First-principles data

r²SCAN+U+rVV10 predicts that CoSn2O6 (P21212) has a calculated density of 6.52 g/cm3 and a decomposition energy (negative if stable) of 69 meV atom⁻¹. r2SCAN gives Bi4Ca4Sn (P3m1) a calculated density of 6.05 g/cm3, a decomposition energy (negative if stable) of 32 meV atom⁻¹, a cohesive energy of 3.11 eV/atom and an electronic DOS g(E_F) of 0.07 per eV per atom. r2SCAN gives Fe3Sc2Si3 (Cmcm) a calculated density of 4.94 g/cm3, a decomposition energy (negative if stable) of 223 meV atom⁻¹, a cohesive energy of 4.87 eV/atom and an electronic DOS g(E_F) of 0.63 per eV per atom. r2SCAN predicts that CFe3Sc (Pm-3m) has a calculated density of 6.21 g/cm3, a decomposition energy (negative if stable) of 243 meV atom⁻¹, a cohesive energy of 5.13 eV/atom and an electronic DOS g(E_F) of 0.68 per eV per atom.